Simulation summary

Calculations on the gas-phase reaction Lu(OiPr)3 → Lu(OiPr)2 + OiPr with ωB97M-V//PBE0-D3(BJ) (remark: not checked against measurements) yield a BDE at 298 K of 452.8 kJ/mol, a reaction Gibbs free energy at 298 K and 1 bar of 405 kJ/mol, a reaction Gibbs free energy at 500 K and 1 bar of 370 kJ/mol and a reaction Gibbs free energy at 700 K and 1 bar of 334 kJ/mol.
With CCSD(T)//PBE0-D3(BJ), we obtain for the gas-phase reaction BMe2(NMe2) → BMe(NMe2) + Me (remark: not checked against measurements) a BDE at 298 K of 421.8 kJ/mol.
With r²SCAN-D4//PBE0-D3(BJ), we obtain for the gas-phase reaction SiBr2 → SiBr + Br a BDE at 298 K of 361.6 kJ/mol.
Calculations on the gas-phase reaction ZnCl(NiPr2) → ZnCl + NiPr2 with CCSD(T)//PBE0-D3(BJ) (remark: not checked against measurements) yield a BDE at 298 K of 321.9 kJ/mol.
With ωB97M-V//PBE0-D3(BJ), we obtain for the gas-phase reaction TaCl4(iPr-amd) → TaCl4 + iPr-amd (iPr-amd: N,N'-diisopropylacetamidinato) (remark: not checked against measurements) a BDE at 298 K of 384.2 kJ/mol, a reaction Gibbs free energy at 298 K and 1 bar of 318 kJ/mol, a reaction Gibbs free energy at 500 K and 1 bar of 271 kJ/mol and a reaction Gibbs free energy at 700 K and 1 bar of 226 kJ/mol.
Calculations on the gas-phase reaction Ge(NMe2)3(OH) → Ge(NMe2)3 + OH with PBE0-D3(BJ) (remark: not checked against measurements) yield a BDE at 298 K of 409.1 kJ/mol and an entropy of reaction at 298 K and 1 bar of 151 J/(mol K).
With CCSD(T)//PBE0-D3(BJ), we obtain for the gas-phase reaction Ti(NMe2)2(OiPr)2 → Ti(NMe2)(OiPr)2 + NMe2 (remark: not checked against measurements) a BDE at 298 K of 320.6 kJ/mol.
Calculations on the gas-phase reaction TeMeF → TeMe + F with ωB97M(2)//PBE0-D3(BJ) (remark: spin-orbit coupling is treated only roughly) yield a BDE at 298 K of 347.8 kJ/mol.
With ωB97M-V//PBE0-D3(BJ), we obtain for the gas-phase reaction Re(CO)5 → Re(CO)4 + CO (remark: not checked against measurements) a BDE at 298 K of 204.2 kJ/mol, a reaction Gibbs free energy at 298 K and 1 bar of 156 kJ/mol, a reaction Gibbs free energy at 500 K and 1 bar of 122 kJ/mol and a reaction Gibbs free energy at 700 K and 1 bar of 89 kJ/mol.
With PBE0-D3(BJ), we obtain for the gas-phase reaction RhCp(CO)(PEt3) → RhCp(PEt3) + CO (remark: not checked against measurements; a ground state's spin is unsure) a BDE at 298 K of 261.1 kJ/mol and an entropy of reaction at 298 K and 1 bar of 153 J/(mol K).
Calculations on the gas-phase reaction In(iPr-fmd)3 → In(iPr-fmd)2 + iPr-fmd (iPr-fmd: N,N'-diisopropylformamidinato) with r²SCAN-D4//PBE0-D3(BJ) (remark: not checked against measurements) yield a BDE at 298 K of 318.2 kJ/mol.
With ωB97M-V//PBE0-D3(BJ), we obtain for the gas-phase reaction Zr(MeCp)(OEt)3 → Zr(MeCp)(OEt)2 + OEt (remark: not checked against measurements) a BDE at 298 K of 442.4 kJ/mol, a reaction Gibbs free energy at 298 K and 1 bar of 383 kJ/mol, a reaction Gibbs free energy at 500 K and 1 bar of 340 kJ/mol and a reaction Gibbs free energy at 700 K and 1 bar of 298 kJ/mol.
With r²SCAN-D4//PBE0-D3(BJ), we obtain for the gas-phase reaction SbH2(OiPr) → SbH2 + OiPr (remark: not checked against measurements) a BDE at 298 K of 253.1 kJ/mol.
With CCSD(T)//PBE0-D3(BJ), we obtain for the gas-phase reaction Ru(allyl)2(cod) → Ru(allyl)(cod) + allyl (cod: 1,5-cyclooctadiene) (remark: not checked against measurements; the program warned about an electronic state) a BDE at 298 K of 276.0 kJ/mol.
Calculations on the gas-phase reaction LiF → Li + F with r²SCAN-D4//PBE0-D3(BJ) (remark: not checked against measurements) yield a BDE at 298 K of 557.5 kJ/mol.
With ωB97M(2)//PBE0-D3(BJ), we obtain for the gas-phase reaction Cu(nacnac)(PMe3) → Cu(nacnac) + PMe3 (nacnac: N,N'-dimethyl-2,4-pentanediiminato) (remark: this method missed its lab check) a BDE at 298 K of 153.4 kJ/mol.
Calculations on the gas-phase reaction ZnH(NEt2) → ZnH + NEt2 with CCSD(T)//PBE0-D3(BJ) (remark: not checked against measurements) yield a BDE at 298 K of 325.9 kJ/mol.
With CCSD(T)//PBE0-D3(BJ), we obtain for the gas-phase reaction In(CF3)3 → In(CF3)2 + CF3 (remark: not checked against measurements) a BDE at 298 K of 239.4 kJ/mol.
With CCSD(T)//PBE0-D3(BJ), we obtain for the gas-phase reaction MoCl5(OtBu) → MoCl5 + OtBu (remark: not checked against measurements) a BDE at 298 K of 213.2 kJ/mol.
With CCSD(T)//PBE0-D3(BJ), we obtain for the gas-phase reaction Hf(SiCl3)Cl3 → HfCl3 + SiCl3 (remark: not checked against measurements) a BDE at 298 K of 266.0 kJ/mol.
With CCSD(T)//PBE0-D3(BJ), we obtain for the gas-phase reaction WCp(CO)2(NO) → W(CO)2(NO) + Cp (remark: not checked against measurements; a large T1 diagnostic) a BDE at 298 K of 566.9 kJ/mol.
Calculations on the gas-phase reaction MnCp(CO)2(SMe2) → MnCp(CO)(SMe2) + CO with PBE0-D3(BJ) (remark: this method missed its lab check) yield a BDE at 298 K of 168.8 kJ/mol and an entropy of reaction at 298 K and 1 bar of 186 J/(mol K).
Calculations on the gas-phase reaction Ga(allyl)3 → Ga(allyl)2 + allyl with ωB97M-V//PBE0-D3(BJ) (remark: not checked against measurements) yield a BDE at 298 K of 239.7 kJ/mol, a reaction Gibbs free energy at 298 K and 1 bar of 188 kJ/mol, a reaction Gibbs free energy at 500 K and 1 bar of 150 kJ/mol and a reaction Gibbs free energy at 700 K and 1 bar of 114 kJ/mol.
Calculations on the gas-phase reaction CrO2Me2 → CrO2Me + Me with ωB97M(2)//PBE0-D3(BJ) yield a BDE at 298 K of 270.4 kJ/mol.